HSE gives Bi_Ag in Co₂AgS₄ (space group I4₁/amd) (site fraction 1/4) a substitution energy of -0.22 eV.
HSE gives Mg_Al in L21 NbRu₂Al (site fraction 1/8) a substitution energy of 2.03 eV.
r²SCAN+rVV10 predicts that Pt substituting for Li (site 1 of 2) in Li2MgMnF6 (space group R3) (1 in 8) has a substitution energy of 8.66 eV.
rVV10 predicts that Cl_S (site 2 of 2) in In₇GaSe₆S₂ (space group Pm) (site fraction 1/4) has a substitution energy of 0.31 eV.
r²SCAN predicts that Nb_Sc in SrScPt₂In (space group I4̄m2) (site fraction 1/5) has a substitution energy of 1.84 eV.
PET-OMat-S (machine-learned potential) gives Sb_Te (site 6 of 8) in Cd₃Zn₅Te₈ (space group Cm) (site fraction 1/24) a substitution energy of 1.37 eV.
HSE gives Sb_P in Sr₃MgP (space group Pm3̄m) (site fraction 1/8) a substitution energy of 1.00 eV.
r²SCAN predicts that Bi_Sb in InGaAsSb (space group P222₁) (site fraction 1/8) has a substitution energy of 0.48 eV.
MACE-MPA-0 (machine-learned potential) gives Zn_Si (site 4 of 5) in carborundum (space group P3m1) (site fraction 1/20) a substitution energy of 3.26 eV.
PET-OMat-S+D3(BJ) (machine-learned potential) predicts that Te_S (next to 3 Ga) in Ga₇AlSe₆S₂ (space group P3m1) (site fraction 1/6) has a substitution energy of 0.80 eV.
GGA-PBEsol predicts that Cl_Se in Fr₃TeSe (space group P3) (site fraction 1/6) has a substitution energy of -1.27 eV.
PET-OMat-S (machine-learned potential) predicts that a bismuth dopant on an aluminum site in perovskite Ti3AlC (1/8 substitution) has a substitution energy of 0.97 eV.
GGA-PBEsol gives Co_In in alpha-copper indium selenide (site fraction 1/10) a substitution energy of 1.43 eV.
GGA-PBEsol predicts that Si_Ge in La₄Ge₂As (space group I4̄2d) (site fraction 1/8) has a substitution energy of 0.40 eV.
AM05 predicts that P_C in HfZrCN (space group I4̄m2) (site fraction 1/8) (remark: doubtful: it includes the strain energy of another functional's geometry) has a substitution energy of 1.24 eV.
HSE predicts that Hg_Ga in Ni₃Zn₃Ga (space group R3̄m) (site fraction 1/4) has a substitution energy of 0.94 eV.
HSE gives O_N in Al₂NP (space group P4̄m2) (site fraction 1/8) (remark: doubtful: it includes the strain energy of another functional's geometry) a substitution energy of -1.93 eV.
GGA-PBEsol gives Zn_Ge (9-fold site) in LaNi₆Ge₄ (space group P6̄m2) (site fraction 1/12) a substitution energy of 1.03 eV.
PET-OMat-S (machine-learned potential) gives Y_Zr (site 2 of 2) in D024 ZrPt₃ (space group P6₃/mmc) (site fraction 1/8) a substitution energy of -0.01 eV.
r²SCAN gives Cd_Al (site 4 of 4) in GaAl₇As₈ (space group Amm2) (site fraction 1/21) (remark: doubtful) a substitution energy of 1.72 eV.
r²SCAN+rVV10 predicts that S substituting for O (site 2 of 3) in Ag6Mo2O7F3Cl (space group P3m1) (1 in 14) (remark: doubtful: it includes the strain energy of another functional's geometry) has a substitution energy of 1.81 eV.
MACE-MPA-0 (machine-learned potential) predicts that S substituting for C in Hf2Ti2CN3 (space group P4/mmm) (1 in 4) has a substitution energy of 0.35 eV.
PET-OMat-S (machine-learned potential) gives Ti_Hf in HfCuAl₂ (space group P4/mmm) (site fraction 1/8) a substitution energy of -0.05 eV.
BEEF-vdW predicts that Mg_Sn in Ag₆SnSb (space group P4/mmm) (site fraction 1/4) (remark: doubtful: it includes the strain energy of another functional's geometry) has a substitution energy of -0.34 eV.